According to RPBE on rescaled r2SCAN geometries, a freestanding (110) thin film (t = 0.68 nm) of Ir (#225) (5 atomic layers thick, top surface covered by an ordered oxygen overlayer at 9.5 atoms nm⁻², T = 300 K, current ∥ [1-10]) (remark: not checked against measurements) has a ballistic conductance per width of 10.4 G₀/nm, a ballistic conductance per cross-sectional area of 1.17 ×10¹⁵ S/m², a ratio to the bulk's ballistic conductance per area of 0.588 and a ratio to the bulk's conductivity (at the same constant relaxation time) of 0.350.